{"formula": "(100)-oriented CuMoO4-III surface", "sg": "No. 2", "case": "4.6 Å thick film", "xc": "HSE06", "remark": "not the ground state", "surface energy [J/m2]": 2.32}
{"formula": "WRu4Al3", "sg": "No. 139", "xc": "optB86b-vdW", "density of states within about 0.4 eV of the Fermi level [states/eV per atom]": 0.387}
{"formula": "Ba2ZnSn", "sg": "P21/m", "case": "(010) surface, 7.2 Å film", "xc": "PBEsol", "ionization potential [eV]": 1.92}
{"formula": "InBi2Te4", "sg": "R-3m", "case": "neutral Te-on-In antisite, 28-atom cell", "xc": "rVV10", "density of states within about 0.4 eV of the Fermi level [states/eV per atom]": 0.393}
{"formula": "(11-20)-oriented SrCaZn2Si2 surface", "sg": "No. 164", "case": "10.5 Å thick film", "xc": "HISS", "electron affinity [eV]": 3.39}
{"formula": "SnGe3Si6", "sg": "Cm", "case": "neutral Si vacancy (site 6 of 6), 30-atom cell, from the pure elements", "xc": "vdW-DF-cx", "remark": "doubtful: it includes the strain energy of another functional's geometry", "formation energy [eV]": 2.25}
{"formula": "Mn3AuN", "sg": "No. 221", "case": "point defect V_N^×, 35-atom supercell", "xc": "r2SCAN", "remark": "not the ground state", "density of states within about 0.4 eV of the Fermi level [states/eV per atom]": 0.309, "spin polarisation near the Fermi level [%]": -16.91, "net spin moment of the cell [μB]": 77.93, "largest spin moment on one atom [μB]": 3.692}
{"formula": "Ag4CdGe2S7", "sg": "No. 9", "xc": "MACE-MPA-0 (machine-learned potential)", "formation energy [eV/atom]": -0.30}
{"formula": "Sc2AsSb", "sg": "No. 166", "case": "point defect Ge_Sb, sublattice concentration 1/7", "xc": "r2SCAN", "density of states within about 0.4 eV of the Fermi level [states/eV per atom]": 0.206}
{"formula": "(100)-oriented Ti2Pt3Zn surface", "sg": "No. 12", "case": "12.3 Å thick film", "xc": "HSE06", "remark": "doubtful: it includes the strain energy of another functional's geometry", "surface energy [J/m2]": 1.94}
{"formula": "Bi3GaO6", "sg": "No. 14", "case": "point defect S_O (site 2 of 3), sublattice concentration 1/24", "xc": "PBEsol", "substitution energy [eV]": 1.83}
{"formula": "(11-20)-oriented Ta2AlC surface", "sg": "No. 160", "case": "9.2 Å thick film", "xc": "HSE06", "density of states within about 0.2 eV of the Fermi level [states/eV per atom]": 0.335}
{"formula": "Ba2GeTe2F2", "sg": "No. 115", "case": "point defect Sb_Te, sublattice concentration 1/8", "xc": "HSE06", "remark": "doubtful: it includes the strain energy of another functional's geometry", "substitution energy [eV]": 1.55}
{"formula": "Sn3GeSe4", "sg": "P2/c", "case": "(110) surface, 10.5 Å film", "xc": "PBEsol", "ionization potential [eV]": 4.18}
{"formula": "(010)-oriented Au2ZnAl2 surface", "sg": "No. 59", "case": "8.7 Å thick film", "xc": "r2SCAN", "surface energy [J/m2]": 1.06}
{"formula": "L12 MnPt3", "case": "point defect Ir_Pt, dopant: Ir, 4.17%", "xc": "HSE06", "density of states within about 0.4 eV of the Fermi level [states/eV per atom]": 0.501, "spin polarisation near the Fermi level [%]": 8.84, "net spin moment of the cell [μB]": 39.18, "largest spin moment on one atom [μB]": 4.308}